First-principles data

Q: What does DFT-r2SCAN give for Co_Pd in PdPt6Ru (space group P4/mmm, No. 123) (sublattice concentration 1/4) (remark: doubtful: the cells may be in different spin or electronic states, so their differences needn't come from the stated change)?
A: The volumetric strain based on volume per atom is -0.313 %.

Q: What does DFT-r2SCAN give for Cl substituting for F (next to 1 Sc) in ScAg2CoF7 (space group Imma) (1 in 28) (remark: not the ground state; doubtful: the cells may be in different spin or electronic states, so their differences needn't come from the stated change)?
A: The volumetric strain based on volume per atom is 1.302 %.